Calculated properties

With r²SCAN, we obtain for NbSi4C5 [P3m1] a volume of 11.1 A^3/atom.
With GGA-PBEsol, we obtain for CoNiGeSi [Pmn21] a lattice parameter a of 3.213 Å, a cell parameter along the b axis of 5.257 Å, a unit-cell parameter c of 5.794 Å, a volumetric mass density of 7.411 g/cm3 and an average nearest-neighbor distance of 2.282 Å.
With PET-OMAD-S (machine-learned potential), we obtain for Sn2Si4CGe5 [P1] a Debye temperature from elastic wave velocities of 351.9 K.
Calculations on cobalt(II,III) oxide (Co3O4) [Fd-3m] (-4.5% biaxial strain in the (001) plane, other dimensions held) with GGA-PBE (remark: doubtful) yield a strain energy of 62.84 meV per atom.